Calculated properties

Task: estimate the DFT-r2SCAN result for a Ga atom (with a share of the trapped electrons; neighbours O at 1.89, 1.92 and 1.98 Å; nearest metal Ga at 2.50 Å; 4.75 Å from the defect) at interstitial H (charge -1; as a hydroxyl; nearest metals Ga at 2.4 Å, Ga at 2.4 Å, Ga at 2.9 Å, Ga at 3.3 Å and Ga at 3.4 Å) in amorphous Ga2O3 (remark: a learned potential made the glass; metals trap two of the electrons; includes a lasting rearrangement of the glass).
Answer: gain ΔNs in sphere-integrated s-state occupation, referenced to the same atom in the defect-free system 0.17

Q: What does binary-encounter-Bethe (BEB) theory on G0W0 levels//ωB97X-D3(BJ) give for gaseous PtO2 (name: platinum dioxide) (remark: not checked against measurements)?
A: The total electron ionization cross section at 100 eV is 8.05 Å², the total electron ionization cross section at 200 eV is 6.91 Å², the total electron ionization cross section at 500 eV is 4.34 Å² and the total electron ionization cross section at 1000 eV is 2.71 Å².

Q: What does HSE06 on r2SCAN geometries give for an O atom (neighbours Ga at 1.85 Å (which has 4 O), Ga at 1.88 Å (4 O), Ga at 1.89 Å (4 O); 2.5 Å from the defect) at an O vacancy holding one H (charge +1; as H on metal; the missing O was bonded to 3 Ga; nearest metals Ga at 1.8 Å, Ga at 2.0 Å, Ga at 2.5 Å, Ga at 3.4 Å and In at 3.6 Å) in amorphous In-Ga-Zn oxide (In:Ga:Zn = 1:4:1) (remark: such values missed their lab check; a learned potential made the glass)?
A: The C_Q(¹⁷O) is 5.47 MHz and the asymmetry parameter η of the electric field gradient tensor is 0.27.

Task: estimate the DFT-HSE06 result for an O vacancy with added N near the interface of amorphous SiO2 on amorphous InGaZnO4 (model 2) (0.5 Å into the amorphous InGaZnO4 from interface 1) (remark: one site in one model; includes a wider rearrangement of the stack; a lower structure may be missing; an unsure charge correction; not checked against measurements).
Answer: passivation energy with respect to molecular N₂ for EF at midgap of amorphous InGaZnO₄ (exothermic < 0) 1.40 eV and reaction energy for passivating the defect with NH₃ and liberating 3/2 H₂, Fermi level at the middle of the amorphous InGaZnO₄ band gap (exothermic negative) 2.51 eV

Q: What does PW6B95-D3(BJ)//ωB97X-D3(BJ) give for the gas-phase ligand exchange BBr3 + Al(C2H5)3 → BBr2CH2CH3 + Al(C2H5)2Br (remark: not checked against measurements)?
A: The ΔH‡ (298 K, singlet path, vs. separated reactants) is -10.6 kJ/mol.

Task: estimate the r2SCAN+rVV10 with HSE06 band edges result for the lithium interstitial in paraguanajuatite (Bi₂Se₃) (remark: a lower state may be missing; this method missed its lab check).
Answer: most positive stable charge state 1 e and lowest value of q among the stable charge states 0.00 e

Q: What does r2SCAN-D4//ωB97X-D3(BJ) give for the vapor-phase ligand redistribution IrCl(CO)₃ + Al(N(CH₃)₂)3 → Ir(N(CH₃)₂)(CO)₃ + Al(N(CH₃)₂)2Cl (remark: not checked against measurements)?
A: The enthalpy of reaction at 298 K is -7.2 kJ/mol.

Q: What does HSE06 on r2SCAN geometries give for an O atom (bonded to 3 In; 3.33 Å from the defect) at an O vacancy holding two H (charge 0; as two H on metals; the missing O was bonded to 4 In; nearest metals In at 2.2 Å, In at 2.2 Å, In at 2.3 Å, In at 2.4 Å and Ga at 3.7 Å) in a-InGaO (In:Ga = 2:1) (remark: such values missed their lab check; a learned potential made the glass)?
A: The C_Q(¹⁷O) is 4.45 MHz.